With HSE06 ΔSCF on r²SCAN geometries, we obtain for the complex formed by N incorporated on the O sublattice and Si incorporated on the La sublattice in hexagonal La₂O₃ in P3̄m1 (charge -2, on the O site with 6 La at 2.73 Å, atom: O with 1 Si at 1.76 Å and 3 La at 2.51 to 2.71 Å, 1.8 Å from the defect) (remark: such values missed their lab check) an oxygen 1s core-electron binding energy minus its value at the same site in the defect-free lattice of 0.25 eV and an O 1s core-level binding energy shift relative to the average over O sites in the perfect crystal of 0.38 eV.

With HSE06 ΔSCF, we obtain for an O atom (bonded to 2 Ga at 1.96 to 2.09 Å, 1 Zn at 1.98 Å and 1 In at 2.08 Å; 2.5 Å from the defect's centre; 3.4 Å into the amorphous InGaZnO4 from the interface) at an O vacancy with 2 N in place of 2 O beside it (charge 0; 2.6 Å into the amorphous InGaZnO4 from the interface) in a stack of amorphous InGaZnO₄ with an amorphous SiO₂ overlayer (model #2) (remark: atoms' shifts narrowly missed their lab check; one small model of the interface; includes a wider rearrangement of the stack; atoms move off their sites) a ΔEB(O 1s) referenced to the average line position inside the a-InGaZnO₄ layer without the defect of 0.08 eV.

With r²SCAN ΔSCF on r²SCAN+rVV10 geometries, we obtain for an O atom (in ClOS; bonded to S, and to Zr of the surface) of reacted SOCl2 (split into ClOS (on O and Zr) and Cl (on Zr)) on bare monoclinic ZrO2(-111) (coverage 0.75 per nm²) (remark: not checked against measurements; other products may be lower) an O 1s core-level shift (CLS) from the line of O bound to S in gas-phase SOCl₂ of -1.55 eV, an initial-state contribution to the O 1s core-level shift relative to O bonded to S in gas-phase SOCl₂ of 0.06 eV and a final-state contribution to the O 1s core-level shift relative to O bonded to S in gas-phase SOCl₂ of -1.61 eV.

Calculations on an O atom (bonded to H and C, and to Hf of the surface; donating an H bond to O) of intact adsorbed EtCOOH on clean monoclinic HfO₂(1̄11) surface (adsorbed at a surface density of 0.76 × 10¹⁴ per cm²) with PBEsol ΔSCF on r²SCAN+rVV10 geometries (remark: not checked against measurements; at best metastable, as a reacted form is lower; a bond of the surface opens) yield a core-level O 1s binding-energy shift (relative to O bonded to H and C in gaseous EtCOOH) of -2.25 eV.

With LAK ΔSCF on r²SCAN geometries, we obtain for an O atom (of a hydroxyl; neighbours Zn at 2.03 Å (which has 5 O), Zn at 2.06 Å (4 O), In at 2.33 Å (6 O); H at 0.997 Å; 1.0 Å from the defect) at interstitial H (charge +1; as a hydroxyl; nearest metals Zn at 2.4 Å, In at 2.5 Å, Zn at 2.5 Å, In at 2.6 Å and Zn at 2.7 Å) in amorphous mixed oxide of indium, gallium and zinc in the atomic proportions 1:1:4 (remark: a learned potential made the glass; includes a lasting rearrangement of the glass; without the cell's charged background, about 0.2 eV higher per unit of positive charge) an oxygen 1s core-level binding energy minus its mean value in the film without defects of 0.75 eV.

With HSE06 ΔSCF, we obtain for an O atom (bonded to 3 Hf at 2.04 to 2.12 Å; 1.3 Å from the defect's centre; 5.4 Å into the amorphous HfO2 from the interface) at an O vacancy (charge +2; 5.5 Å into the amorphous HfO2 from the interface) in a stack of amorphous HfO₂ film on amorphous In₃GaZn₂O₈ (remark: atoms' shifts narrowly missed their lab check; one small model of the interface; includes a wider rearrangement of the stack; atoms move off their sites) a ΔEB(O 1s) referenced to the average line position inside the a-HfO₂ layer without the defect of 0.31 eV.

Calculations on an O atom (neighbours In at 2.08 Å (which has 5 O), In at 2.12 Å (6 O), In at 2.15 Å (6 O), In at 2.18 Å (6 O)) in amorphous In-Ga-Zn oxide (In:Ga:Zn = 3:2:1) (defect-free, quenched sample 8) with LAK ΔSCF on r²SCAN geometries (remark: not checked against measurements; a learned potential made the glass) yield an oxygen 1s core-level binding energy minus its mean value in the film without defects of -0.22 eV.

With r²SCAN ΔSCF, we obtain for the complex formed by Zn incorporated on the In sublattice and Zr incorporated on the In sublattice in bixbyite In₂O₃ in Ia3̄ (charge 0, on the In site with 6 O at 2.18 Å and the In site with 6 O at 2.13 to 2.23 Å, atom: O with 2 In at 2.13 to 2.19 Å, 1 Zr at 2.14 Å and 1 Zn at 2.24 Å, 2.1 Å from the defect) (remark: such values missed their lab check) an O 1s core-electron binding energy shift (ΔCEBE) relative to the pristine lattice of -0.14 eV, an O 1s BE shift due to initial-state effects, relative to the perfect lattice of -0.21 eV and a final-state term of the O 1s CLS (referenced to the defect-free bulk) of 0.07 eV.

With PBEsol ΔSCF on r²SCAN+rVV10 geometries, we obtain for an O atom (bonded to N) of intact adsorbed NO on bare Cu(100) slab (adsorbed at a surface density of 0.99 × 10¹⁴ per cm²) (remark: not checked against measurements) a shift in O 1s core ionisation energy (binding energy plus adsorbate-free surface work function) relative to oxygen attached to 2 H in H₂O gas of -4.97 eV.

Calculations on an O atom (neighbours Ga at 1.96 Å (which has 5 O), In at 2.11 Å (6 O), In at 2.19 Å (6 O), In at 2.27 Å (5 O); 2.09 Å from the defect) at an O vacancy (charge 0; the missing O was bonded to 2 In and 2 Ga; nearest metals Ga at 1.3 Å, In at 1.9 Å, In at 2.2 Å, Ga at 2.6 Å and Ga at 3.6 Å) in In-Ga-O in the amorphous phase (In:Ga at. ratio 1:1) with HSE06 ΔSCF on r²SCAN geometries (remark: not checked against measurements; a learned potential made the glass) yield an oxygen 1s core-level binding energy minus its mean value in the film without defects of -0.28 eV.

Calculations on an O atom (neighbours Zn at 1.89 Å (which has 4 O), Zn at 1.96 Å (5 O), Zn at 2.09 Å (5 O), In at 2.12 Å (4 O); 2.89 Å from the defect) at interstitial H (charge -1; as H on metal; nearest metals In at 1.8 Å, Zn at 2.4 Å, Zn at 2.5 Å, In at 2.8 Å and Zn at 3.0 Å) in amorphous In-Ga-Zn oxide (In:Ga:Zn = 2:1:3) with HSE06 ΔSCF on r²SCAN geometries (remark: not checked against measurements; a learned potential made the glass; usually not the lowest form at this charge; without the cell's charged background, about 0.2 eV higher per unit of positive charge) yield an oxygen 1s core-level binding energy minus its mean value in the film without defects of 0.03 eV.

With HSE06 ΔSCF, we obtain for an O atom (bonded to 1 Si at 1.58 Å and 1 Hf at 2.06 Å with an angle of 99°; 6.6 Å from the defect's centre; 0.6 Å into the amorphous SiO2 from the interface) at an O vacancy with added H (charge +1; 0.4 Å into the orthorhombic Hf0.5Zr0.5O2 from the interface) in a stack of o-Hf₀.₅Zr₀.₅O₂(100) on a-SiO₂ (remark: atoms' shifts narrowly missed their lab check; one small model of the interface; the alloy is an ordered stand-in; includes a wider rearrangement of the stack) a ΔEB(O 1s) relative to the same atom in the defect-free system of 0.12 eV.

With HSE06 ΔSCF on r²SCAN geometries, we obtain for an O atom (of a hydroxyl; neighbours Zn at 2.05 Å (which has 4 O), In at 2.16 Å (4 O); H at 0.968 Å; 0.97 Å from the defect) at interstitial H (charge -1; as a hydroxyl; nearest metals Zn at 2.4 Å, Zn at 2.5 Å, In at 2.6 Å, Ga at 2.9 Å and Ga at 3.3 Å) in amorphous mixed oxide of indium, gallium and zinc in the atomic proportions 2:3:1 (remark: a learned potential made the glass; metals trap two of the electrons, and in HSE06 such forms are almost never as stable as charge +1; includes a lasting rearrangement of the glass; without the cell's charged background, about 0.2 eV higher per unit of positive charge) an oxygen 1s core-level binding energy minus its mean value in the film without defects of 0.48 eV.

Calculations on an O atom (of a hydroxyl; neighbours Ga at 1.96 Å (which has 5 O), Zn at 2.11 Å (5 O); H at 0.981 Å; 0.98 Å from the defect) at interstitial H (charge -1; as a hydroxyl; nearest metals Ga at 2.5 Å, Zn at 2.7 Å, Ga at 2.8 Å, Zn at 2.9 Å and In at 2.9 Å) in amorphous mixed oxide of indium, gallium and zinc in the atomic proportions 1:3:6 with HSE06 ΔSCF on r²SCAN geometries (remark: a learned potential made the glass; metals trap two of the electrons, and in HSE06 such forms are almost never as stable as charge +1; includes a lasting rearrangement of the glass; without the cell's charged background, about 0.2 eV higher per unit of positive charge) yield an oxygen 1s core-level binding energy minus its mean value in the film without defects of -0.07 eV.

Calculations on an O atom (neighbours Ga at 1.82 Å (which has 4 O), Ga at 1.85 Å (4 O), Zn at 2.07 Å (5 O); 2.41 Å from the defect) at an O vacancy with one H 2.2 Å away (charge -1; as H on metal; the missing O was bonded to 2 Ga and 1 Zn; the metals nearest to the vacant site are Ga at 1.2 Å, Zn at 1.9 Å, Ga at 2.4 Å, Ga at 2.7 Å and Zn at 3.1 Å) in amorphous Ga-Zn oxide (Ga:Zn = 2:1) with HSE06 ΔSCF on r²SCAN geometries (remark: not checked against measurements; a learned potential made the glass; metals trap two of the electrons; without the cell's charged background, about 0.2 eV higher per unit of positive charge) yield an oxygen 1s core-level binding energy minus its mean value in the film without defects of -0.43 eV.

Calculations on the complex formed by La incorporated on the Ca sublattice and O incorporated on the F sublattice in fluorite CaF₂ (charge 0, atom: O with 1 La at 2.17 Å, 3 Ca at 2.31 Å and 3 F at 2.81 to 2.82 Å, part of the defect) with r²SCAN ΔSCF (remark: such values missed their lab check) yield an O 1s XPS chemical shift vs. O on the F site (q = -1) of 1.39 eV, an initial-state contribution to the O 1s core-level shift relative to substitutional O on the F site in charge state -1 of 1.47 eV and a core-hole screening contribution to the O 1s binding-energy shift with respect to substitutional O_F with charge -1 of -0.08 eV.

With r²SCAN ΔSCF on r²SCAN+rVV10 geometries, we obtain for an O atom (in C4H10AlO4; bonded to C and Al; accepting 2 H bonds from O) of the adsorbed product of the step O-AlMe(OiPr)* + O3 → O-AlMe(OCMe2-OOOH)* (earlier: AlMe2(OiPr) monomer binds at O-H and loses Me as CH4) on hydroxylated α-Al2O3(0001), with 15.3 bridging OH per nm² (coverage 0.73 per nm²) (remark: not checked against measurements; the product may have lower forms) an O 1s CLS vs. the central O of C–O–Al in gaseous Me2AlOiPr of -1.50 eV, an initial-state part of the O 1s shift (relative to O bonded to C and Al in gaseous AlMe2(OiPr)) of -0.63 eV and a final-state (screening) part of the O 1s shift (relative to O bonded to C and Al in gaseous AlMe2(OiPr)) of -0.87 eV.

Calculations on an O atom (of a hydroxyl; neighbours Zn at 1.93 Å (which has 4 O), Zn at 1.97 Å (3 O); H at 0.971 Å; 0.97 Å from the defect) at interstitial H (charge -1; as a hydroxyl; nearest metals Zn at 2.4 Å, Zn at 2.5 Å, Zn at 2.6 Å, Zn at 2.6 Å and Ga at 3.2 Å) in Ga-Zn-O in the amorphous phase (Ga:Zn at. ratio 1:2) with LAK ΔSCF on r²SCAN geometries (remark: a learned potential made the glass; metals trap two of the electrons, and in HSE06 such forms are almost never as stable as charge +1; includes a lasting rearrangement of the glass; without the cell's charged background, about 0.2 eV higher per unit of positive charge) yield an oxygen 1s core-level binding energy minus its mean value in the film without defects of 1.00 eV.

With PBEsol ΔSCF on HSE06+D3(BJ) geometries, we obtain for an O atom (bonded to 2 Si at 1.61 Å with an angle of 137°; 5.3 Å from the defect's centre; 6.5 Å into the amorphous SiO2 from the interface) at an O vacancy (charge 0; 1.8 Å into the amorphous SiO2 from the interface) in a stack of amorphous SiO2 on monolayer MoS2 (remark: atoms' shifts narrowly missed their lab check; one small model of the interface) a ΔEB(O 1s) relative to the same atom in the defect-free system of -0.09 eV, an initial-state contribution to the O 1s core-level shift relative to the same atom without the defect of -0.07 eV and a core-hole screening contribution to the O 1s shift with respect to the same atom in the absence of the defect of -0.02 eV.

With HSE06 ΔSCF on r²SCAN geometries, we obtain for an O atom (neighbours Ga at 1.84 Å (which has 4 O), Ga at 1.89 Å (4 O), Ga at 1.92 Å (4 O); 2.33 Å from the defect) at an O vacancy (charge +2; the missing O was bonded to 3 Ga; nearest metals Ga at 1.9 Å, Ga at 2.2 Å, Ga at 2.3 Å, Ga at 3.0 Å and Ga at 3.5 Å) in Ga-Zn-O in the amorphous phase (Ga:Zn at. ratio 5:1) (remark: not checked against measurements; a learned potential made the glass; without the cell's charged background, about 0.2 eV higher per unit of positive charge) an oxygen 1s core-level binding energy minus its mean value in the film without defects of 0.89 eV.

With HSE06 ΔSCF, we obtain for an O atom (bonded to 4 Hf at 1.95 to 2.36 Å; 3.0 Å from the defect's centre; 2.7 Å into the monoclinic HfO2 from the interface) at an O vacancy (charge +2; 3.5 Å into the monoclinic HfO2 from the interface) in a stack of monoclinic HfO2(001) on amorphous SiO2 (remark: atoms' shifts narrowly missed their lab check; one small model of the interface; atoms move off their sites; the defect has rebonded away from its first site) a ΔEB(O 1s) relative to the same atom in the defect-free system of 1.31 eV.

Calculations on an O atom (neighbours Ga at 2.00 Å (which has 5 O), In at 2.03 Å (5 O), In at 2.22 Å (6 O); 2.71 Å from the defect) at an O vacancy (charge 0; the missing O was bonded to 2 In and 1 Ga; nearest metals In at 1.7 Å, Ga at 1.9 Å, In at 2.4 Å, In at 3.4 Å and In at 3.4 Å) in amorphous In-Ga oxide (In:Ga = 2:1) with r²SCAN ΔSCF (remark: not checked against measurements; a learned potential made the glass; it may ionize in a larger cell) yield an oxygen 1s core-level binding energy minus its mean value in the film without defects of -0.48 eV.

With HSE06 ΔSCF on r²SCAN geometries, we obtain for an O atom (of a hydroxyl; neighbours Zn at 2.17 Å (which has 5 O), In at 2.19 Å (5 O), In at 2.34 Å (6 O); H at 0.969 Å; 0.97 Å from the defect) at interstitial H (charge +1; as a hydroxyl; nearest metals Zn at 2.5 Å, In at 2.6 Å, In at 2.6 Å, In at 3.0 Å and Zn at 3.2 Å) in amorphous In-Zn oxide (In:Zn = 5:1) (remark: a learned potential made the glass; without the cell's charged background, about 0.2 eV higher per unit of positive charge) an oxygen 1s core-level binding energy minus its mean value in the film without defects of 2.19 eV.

With r²SCAN ΔSCF on HSE06 geometries, we obtain for an O atom (bonded to 1 H at 0.99 Å and 2 Al at 1.86 to 1.87 Å; bonded to the added H; 1.3 Å into the amorphous Al2O3 from the interface at the N face (000-1) of GaN) at interstitial H (charge +1; 2.1 Å into the amorphous Al2O3 from the interface at the N face (000-1) of GaN) in a stack of Al₂O₃ on (0001)-oriented GaN (remark: atoms' shifts narrowly missed their lab check; one small model of the interface; the glass has partly ordered; includes a wider rearrangement of the stack) a ΔEB(O 1s) relative to the same atom in the defect-free system of 2.05 eV.

Calculations on an O atom (bonded to 1 Si at 1.63 Å and 1 Hf at 2.07 Å with an angle of 137°; 3.6 Å from the defect's centre; 0.9 Å into the amorphous HfO2 from the interface) at a Si dangling bond (backed by three Si) with added Cl (charge 0; at the interface) in a stack of HfO₂/Si(001) with PBEsol ΔSCF on HSE06 geometries (remark: atoms' shifts narrowly missed their lab check; one small model of the interface) yield a ΔEB(O 1s) referenced to the average line position inside the a-HfO₂ layer without the defect of 0.29 eV, an initial-state O 1s CLS vs. the mean line of the defect-free a-HfO₂ interior of 0.37 eV and an O 1s CLS, screening part (ref. mean line inside defect-free a-HfO₂) of -0.08 eV.

Calculations on an O atom (of a hydroxyl; neighbours Ga at 2.02 Å (which has 5 O), Zn at 2.04 Å (3 O), In at 2.29 Å (6 O); H at 0.974 Å; 0.97 Å from the defect) at interstitial H (charge -1; as a hydroxyl; nearest metals Zn at 2.3 Å, Ga at 2.3 Å, In at 2.5 Å, Ga at 2.8 Å and Ga at 3.0 Å) in amorphous mixed oxide of indium, gallium and zinc in the atomic proportions 1:4:1 with HSE06 ΔSCF on r²SCAN geometries (remark: a learned potential made the glass; metals trap two of the electrons, and in HSE06 such forms are almost never as stable as charge +1; without the cell's charged background, about 0.2 eV higher per unit of positive charge) yield an oxygen 1s core-level binding energy minus its mean value in the film without defects of 1.33 eV.

With HSE06 ΔSCF on HSE06+D3(BJ) geometries, we obtain for an O atom (bonded to 3 Hf at 2.07 to 2.23 Å; 0.0 Å from the defect's centre; 1.6 Å into the amorphous HfO2 from the interface) at an O dangling bond (backed by three Hf) (charge -1; 1.6 Å into the amorphous HfO2 from the interface) in a stack of single-layer WS₂ with an amorphous HfO₂ overlayer (remark: atoms' shifts narrowly missed their lab check; one small model of the interface) a ΔEB(O 1s) relative to the same atom in the defect-free system of -2.46 eV.

Calculations on an O atom (in C4H10O3P; bonded to H and P; donating an H bond to O) of reacted BuPO3H2 (split into C4H10O3P (on Mo) and H (on O)) on Mo(110), with half a layer of O in threefold hollows (2×1) (coverage 0.55 per nm²) with r²SCAN ΔSCF on r²SCAN+rVV10 geometries (remark: not checked against measurements; other products may be lower) yield a core-level O 1s binding-energy shift (relative to O bonded to H and P in gaseous BuPO3H2, after adding the adsorbate-free surface's work function) of -1.00 eV, an initial-state part of the O 1s shift (relative to O bonded to H and P in gaseous BuPO3H2, after adding the adsorbate-free surface's work function) of 1.07 eV and a final-state (screening) part of the O 1s shift (relative to O bonded to H and P in gaseous BuPO3H2, after adding the adsorbate-free surface's work function) of -2.07 eV.

Calculations on an O atom (in C2H6GaO3; bonded to O and Ga; accepting an H bond from O) of the adsorbed product of the step O-GaMe2* + O3 → O-GaMe(OOOMe)* (earlier: GaMe3 binds at O-H and loses Me as CH4) on OH-terminated α-cristobalite SiO₂(101) bearing 4.9 single Si–OH groups per square nanometer (adsorbed at a surface density of 0.61 × 10¹⁴ per cm²) with r²SCAN ΔSCF on r²SCAN+rVV10 geometries (remark: not checked against measurements; the product may have lower forms) yield an O 1s BE shift (reference: O attached to O in O₃ vapor) of -3.98 eV, an O 1s core-level shift in the initial-state approximation (referenced to O bonded to O in gas-phase O₃) of -1.98 eV and a final-state part of ΔBE(O 1s) vs. O bonded to O in O₃(g) of -2.00 eV.

Calculations on an O atom (bonded to 2 Si at 1.63 to 1.64 Å with an angle of 149°; 1.6 Å from the defect's centre; 0.7 Å into the Si from the interface) at a Si dangling bond (backed by two Si and one O) (charge 0; spin moment 1 μB; 1.3 Å into the Si from the interface) in a stack of SiO2 on Si(001) with r²SCAN ΔSCF on HSE06 geometries (remark: atoms' shifts narrowly missed their lab check; one small model of the interface; the mean of any spin-split line; includes this model's interface dipole) yield a ΔEB(O 1s) referenced to the average line position inside the a-SiO₂ layer without the defect of -1.54 eV.

Calculations on an O atom (bonded to 3 Zr at 2.07 to 2.23 Å; 3.2 Å from the defect's centre; 5.9 Å into the amorphous ZrO2 from the other interface) at an O vacancy (charge 0; 5.7 Å into the amorphous ZrO2 from the interface) in a stack of amorphous ZrO2 on amorphous Al2O3 with r²SCAN ΔSCF on HSE06 geometries (remark: atoms' shifts narrowly missed their lab check; one small model of the interface; includes a wider rearrangement of the stack) yield a ΔEB(O 1s) relative to the same atom in the defect-free system of 0.05 eV.

Calculations on an O atom (neighbours Zn at 1.94 Å (which has 5 O), In at 2.08 Å (6 O), In at 2.08 Å (5 O); 3.18 Å from the defect) at an O vacancy holding one H (charge -1; as H on metal; the missing O was bonded to 3 Zn; nearest metals Zn at 1.7 Å, Zn at 1.7 Å, Zn at 2.8 Å, Zn at 3.1 Å and In at 3.1 Å) in In-Zn-O in the amorphous phase (In:Zn at. ratio 1:2) with LAK ΔSCF on r²SCAN geometries (remark: not checked against measurements; a learned potential made the glass; it may ionize in a larger cell; metals trap two of the electrons, and in HSE06 such forms are almost never as stable as charge +1; includes a lasting rearrangement of the glass; without the cell's charged background, about 0.2 eV higher per unit of positive charge) yield an oxygen 1s core-level binding energy minus its mean value in the film without defects of -0.60 eV.